DFT results

crystal & symmetry & method & ΔE(VB1–VB2) [eV] \\
\hline
Li₅ScO₄ (lithium scandium oxide) & No. 10 & r²SCAN & 0.00 \\